When a Ge dangling bond (backed by two Si and one Ge) with N in place of the Ge near the interface of SiO2 on relaxed Si0.75Ge0.25(001) (0.9 Å from interface 1 on the Si$_{0.75}$Ge$_{0.25}$ side) is calculated with TASK (remark: one site in one model; one charge is only metastable; the same calculation in HSE06 missed its lab check), the energy of the 0/-1 transition level relative to the valence-band edge of Si$_{0.75}$Ge$_{0.25}$ is 1.13 eV, the energy of the 0/-2 transition level relative to the valence-band edge of Si$_{0.75}$Ge$_{0.25}$ is 1.11 eV and the energy of the -1/-2 transition level relative to the valence-band edge of Si$_{0.75}$Ge$_{0.25}$ is 1.10 eV.
We ran HSE06 on a Si vacancy with added 2 H near the interface of pseudomorphic Si0.75Ge0.25 on Si(001) (3.4 Å from interface 1 on the Si side) (remark: one site in one model; this method missed its lab check) and found that its energy of the 0/-1 transition level relative to the valence-band edge of Si$_{0.75}$Ge$_{0.25}$ is 0.63 eV.